DFT results

r2SCAN run on LaMoO4 (C2/c) finished: E_f = -2.88 eV per atom